Calculated properties

Compound	Case	Theory	Remark	per-cell infrared absorption intensity for light polarized normal to the surface [km/mol]
OH-terminated α-cristobalite SiO2(101) with 4.9 single Si-OH groups per nm²	band of the rock of CH3 bonded to Si (the highest in wavenumber of 3 such; 3 modes per cell) at the reacting site before the step O-SiMe3* + ZrCp(NMe2)3 → O-Zr(C5H5)(NMe2)2* + SiMe3(NMe2) (earlier: SiMe3(NMe2) binds at O-H and loses NMe2 as HNMe2), cell area 1.6 nm²	rev-vdW-DF2	not checked against measurements	35